Calculated properties

ordered Al$_2$Zr$_{0.5}$Ti$_{0.5}$O$_5$ (Amm2) by r2SCAN (remark: doubtful: the cell and its end members may not have kept one structure) → E$_{mix}$ (ref. Al$_2$TiO$_5$ and Al$_2$ZrO$_5$, both Cmcm) 3.615 meV per atom